ordered W5Ge0.5Si2.5 in Fmm2
functional: PET-MAD-S 1.6 (machine-learned potential)
shear modulus (Hill average): 126.8 GPa
Young's modulus (Hill average): 325.3 GPa
Poisson's ratio (Hill average): 0.283
longitudinal speed of sound in a polycrystal: 5.319 km/s
transverse speed of sound in a polycrystal: 2.926 km/s
elastic Debye temperature: 399.3 K

Sc3GaO6 in R3, +1.5% biaxial strain in the (11-20) plane
functional: r²SCAN
calculated band gap: 4.7 eV

ordered Ga0.875Al0.125N in Cm, -0.5% uniaxial strain along [010]
functional: LDA
mean electron effective mass: 0.18 electron masses

AlB3P4 in Imm2
functional: GFN1-xTB (tight binding)
remark: doubtful: it relaxed to a cell whose proportions differ from the given one's by over 8%
volume: 19 Å³ per atom

In2SbAs in P-4m2, +3% uniaxial strain along [001]
functional: WC
remark: without LO-TO splitting
highest zone-center phonon frequency: 204 cm⁻¹

ordered W0.5Mo0.5O3 in P4/mmm
functional: HSE06@PBE
calculated smallest direct gap: 1.793 eV

Y5AlP6 in P-6m2
functional: AM05
remark: doubtful: it includes the strain energy of another functional's geometry
formation energy: -1.1 eV per atom

YAl2Si2 in P-3m1, +1.2% uniaxial strain along [1-100]
functional: r²SCAN
density of states within about 0.2 eV of the Fermi level: 0.301 states/eV per atom
energy relative to the unstrained cell: 0.916 meV/atom
uniaxial stress, positive in tension: 1.317 GPa

AgTlSTe in P1
functional: PET-OMat-S (machine-learned potential)
remark: without LO-TO splitting
highest zone-center phonon frequency: 239 cm⁻¹

Rb2SiF6 in Fm-3m
functional: HSE06@PBE
calculated band gap: 9.6 eV

Cs2Te in P6_3/mmc
functional: B3LYP
calculated band gap: 3.2 eV
experimental value: Cs2Te (Pnma): band gap 3.3 eV

CsCdBr3 in Pm-3m, on the lattice of CsPbBr3
functional: r²SCAN
remark: doubtful
hole mass (harmonic mean over directions): 1.605 m_e